Simulation summary

wurtzite Zn<sub>0.67</sub>Mg<sub>0.33</sub>O(0001) capacitor with B-terminated ZrB<sub>2</sub>(0001) electrodes under short-circuit boundary conditions, 8 cation planes thick, ordered alloy with zigzag chains of the rarer cation, AlB<sub>2</sub>-type ZrB<sub>2</sub> strained to fit the film, abrupt single-domain model, planes numbered from the interface P points away from | r²SCAN+rVV10 (remark: not checked against measurements) | density of states at the Fermi level in cation plane 7 0.0020 per eV per cation | density of states at the Fermi level in cation plane 8 0.031 per eV per cation
shorted FeCAP made of (001)-oriented Pca21 Hf<sub>0.5</sub>Zr<sub>0.5</sub>O<sub>2</sub> and (111)-oriented, nitrogen-terminated TiN electrodes, 6 cation planes thick, ordered alloy, rock-salt TiN strained to fit the film, abrupt single-domain model, polarization counted from cubic fluorite, at the interface that the polarization points toward | r²SCAN+rVV10 (remark: not checked against measurements; an electrode reconstructed; the film reconstructed here) | areal density of contacts from the film's Hf to the electrode's Ti 11.4 per nm² | shortest length of contacts from the film's Hf to the electrode's Ti 3.21 Å | mean length of contacts from the film's Hf to the electrode's Ti 3.53 Å
β-Si3N4(0001) with 6.0 NH2 and 6.0 NH per nm², reaction N-H* + N-Si(NH2)3* → (N)2Si(NH2)2* + NH3 (condensation; following N-H* + SiCl4 → N-SiCl3* + HCl and then N-SiCl3* + NH3 → N-SiCl2(NH2)* + HCl and then N-SiCl2(NH2)* + NH3 → N-SiCl(NH2)2* + HCl and then N-SiCl(NH2)2* + NH3 → N-Si(NH2)3* + HCl; the grafted Si is bonded to one NH of the surface), 1.50 nm² cell | r²SCAN+rVV10 (remark: not checked against measurements; includes a rearrangement after desorption; the by-product is still bonded) | desorption energy of the gaseous product -1.14 eV
β-ZrF<sub>4</sub>(100) with one ZrF<sub>4</sub> adunit, ligand transfer F* + BCl3 → Cl* + BFCl2, which hands Cl to the added Zr atom (originally bonded to 6 F), 1.54 nm² surface cell | HSE06-D3(BJ)//r²SCAN+rVV10 (remark: r2SCAN+rVV10 missed its lab check on barriers; a more strongly bound state lies off this path) | overall barrier (largest rise from any state to a later one, desorption included) 0.30 eV
T-phase (P42/nmc) HfO<sub>2</sub> (001) film with 6 layers of metal ions and vacuum on both sides, top and bottom surfaces each with 1 HCl added per 25 Å², Miller indices of the 3.6 × 3.6 × 5.2 Å cell | r²SCAN+rVV10 (remark: not checked against measurements; the film left that phase as it relaxed, and what it became depends on the search) | effective coordination number in cation layer 1 (counted from the surface, mean of both faces) 5.5 | effective coordination number in cation layer 2 (counted from the surface, mean of both faces) 6.6 | effective coordination number in cation layer 3 (counted from the surface, mean of both faces) 6.7
H-terminated Ge(100)-(2×1) with one H per dimer atom, reaction Ge-H* + Si2Cl6 → Ge-Cl* + SiH(SiCl3)Cl2 (ligand's swap with surface hydrogen; SiCl3 = trichlorosilyl), 1.28 nm² surface cell | transition-state theory on HSE06-D3(BJ)//r²SCAN+rVV10 (remark: not checked against measurements) | log10 of the rate constant of crossing the barrier in s⁻¹ (from the adsorbed state, 300 °C) 0.9 | log10 of the rate constant of crossing the barrier in s⁻¹ (from the adsorbed state, 400 °C) 2.7
amorphous In-Ga-Zn oxide (In:Ga:Zn = 2:1:3), In atom (bonded to 6 O; 3.89 Å from the defect) at interstitial H (charge +1; as a hydroxyl; nearest metals Zn at 2.5 Å, Zn at 2.5 Å, Zn at 2.6 Å, In at 2.7 Å and In at 3.2 Å) | r2SCAN (remark: such values missed their lab check, which had only other elements; a learned potential made the glass; includes a lasting rearrangement of the glass) | quadrupole coupling C_Q of ¹¹⁵In 171 MHz | field-gradient asymmetry η 0.61
BN (space group F-43m), interstitial Cr, neutral | PBEsol (remark: from a small supercell, whose images affect the defect strongly; rough, as a distortion around the defect is nearly unstable) | stretching force constant between Cr and N (the 6th nearest N) 15.6 eV/Å²
Ga3≡As• dangling bond near the HfO<sub>2</sub>/GaAs(110) interface, 1.3 Å into the GaAs from interface 1, the upper (110) face of GaAs against HfO2, total charge 0, reaction: As• + HF → As-F + H | RPBE (remark: one path at one site in one model; the released atom ends up bonded, not free; an end point may not be fully relaxed; may include a change elsewhere in the stack; more than one step, with one saddle converged; not checked against measurements) | energy of the transition state relative to the neutral passivated site alone and a free H atom -0.18 eV
Ru<sub>2</sub>Al<sub>3</sub> (space group I4/mmm, tetragonal), bound P–vacancy pair, with the vacancy on the Al site,, lowest-energy Al site, P coordinated by 5 Ru and 5 Al | r2SCAN | Bader charge of P -0.68 e | Bader volume of P 14.9 Å³
single O vacancy near where Al<sub>2</sub>O<sub>3</sub> meets the Ga-terminated (001) face of GaAs, 1.3 Å into the amorphous Al2O3 from interface 2, the lower cation-terminated (001) face of GaAs against Al2O3, at a site bonded to 2 Al + 1 Ga | r2SCAN (remark: one site in one model; the same calculation in HSE06 missed its lab check) | transition level above valence band of GaAs (+1/0) 0.51 eV
otherwise H-covered 4H-SiC(000-1), reaction Si2H6(g) → SiH3* + SiH3* (dissociative adsorption) at two neighbouring top atoms (bare C and bare C), 0.98 nm² cell | r²SCAN+rVV10 | zero-point correction to the adsorption energy before reaction 0.02 eV | zero-point correction to the reaction energy (from the separated reactants to the product) 0.16 eV
β-Ga2O3 (space group C2/m), K on Ga's site, on the Ga site with 6 O neighbours at a mean 2.00 Å, net spin 1 μB at charge +1 and 0 μB at charge 0 | HISS (remark: the same atoms are lower as another defect; such values missed their lab check) | relaxation energy (charge +1, from the geometry of charge 0) 1.32 eV | Huang Rhys factor (charge +1, from the geometry of charge 0) 34 | effective phonon energy (charge +1, along the +1/0 configuration coordinate) 34 meV | relaxation energy (charge 0, from the geometry of charge +1) 1.42 eV | Huang Rhys factor (charge 0, from the geometry of charge +1) 32 | effective phonon energy (charge 0, along the +1/0 configuration coordinate) 40 meV
exchange reaction SiH<sub>2</sub>I<sub>2</sub>(g) + Al(CH<sub>3</sub>)<sub>2</sub>Cl(g) → SiHClI<sub>2</sub>(g) + AlH(CH<sub>3</sub>)<sub>2</sub>(g) | transition-state theory with Eckart tunneling on CCSD(T)//ωB97X-D3(BJ) (remark: not checked against measurements; its basis overbinds saddles with such heavy atoms, so the barrier is probably too low) | log10 of the rate constant in cm³ molecule⁻¹ s⁻¹ (100 °C, high-pressure limit) -26.9 | log10 of the rate constant in cm³ molecule⁻¹ s⁻¹ (200 °C, high-pressure limit) -24.4 | log10 of the rate constant in cm³ molecule⁻¹ s⁻¹ (300 °C, high-pressure limit) -22.8 | log10 of the rate constant in cm³ molecule⁻¹ s⁻¹ (400 °C, high-pressure limit) -21.6
α-alumina, Si–Si complex (Si<sub>Al</sub>–Si<sub>Al</sub>), ground-state configuration in each charge state | r2SCAN (remark: the pair may not be bound; not checked against measurements) | relaxation volume (charge +2, Fermi level at the valence band top) -4.0 Å³ | relaxation volume (charge +2, Fermi level at the conduction band bottom) 11.9 Å³ | slope of the formation energy with tensile biaxial strain in the (001) plane (charge +2, Fermi level at the valence band top) 275 meV/% | slope of the formation energy with tensile strain under uniaxial stress along [100] (charge +2, Fermi level at the valence band top, minimum over orientations) 96 meV/% | slope of the formation energy with tensile strain under uniaxial stress along [100] (charge +2, Fermi level at the valence band top, maximum over orientations) 99 meV/%
tantalum nitride (TaN) (space group P-62m, hexagonal), vacancy-assisted Re migration, substituting for Ta, as a complex with a vacant Ta site | PBEsol on r²SCAN geometries (remark: not checked against measurements; activation energies built on it missed their lab check) | migration barrier (along [001]) 3.95 eV | upper bound on the migration barrier (within the (001) plane) 5.47 eV | upper bound on the migration barrier (in all three dimensions) 5.80 eV | top of the highest hop in which the guest moves (above the lowest guest-vacancy pair) 3.05 eV